planar-constrained hexagonal h-AlN with 8.33% of the cations replaced by Ca and 8.33% by Si (clamped to the wurtzite phase's (0001) plane at -1% biaxial strain, one quasi-random Al40Ca4Si4N48 cell) was studied in PBEsol (remark: not checked against measurements), where its energy relative to the wurtzite film equals 498.7 meV per formula unit.

Within r²SCAN+rVV10, Sc-doped layered hexagonal AlN (33.3% of cation sites, layers held flat) (clamped to the wurtzite phase's (0001) plane at +2% biaxial strain, one quasi-random Al32Sc16N48 cell) (remark: not checked against measurements) is found to have an energy relative to the wurtzite film of 112.4 meV per formula unit.